We ran the study of a defect (r²SCAN, against HSE06's band edges) on interstitial H in SrMg5P4 in P-3m1 and found that its energy of formation of the defect with the Fermi energy at the gap centre, in the growth limit that favours it is 1.48 eV.
When interstitial C in MgCdSi2P4 in I-4 is calculated with the study of a defect (r²SCAN, against HSE06's band edges), the energy of formation of the defect with the Fermi energy at the gap centre, in the growth limit that favours it is 3.87 eV and the energy to form the interstitial from its elemental reservoir at a mid-gap Fermi level is 3.77 eV.
We ran the study of a defect (r²SCAN, against HSE06's band edges) on a N_O center in calcium zinc oxysulfide in #186 and found that its energy of formation of the defect with the Fermi energy at the gap centre, in the growth limit that favours it is 2.72 eV.
We ran the study of a defect (r²SCAN+rVV10, against HSE06's band edges) on a Ge_N center in MgC20N2F28 in #2 and found that its energy of formation of the defect with the Fermi energy at the gap centre, in the growth limit that favours it is 5.96 eV.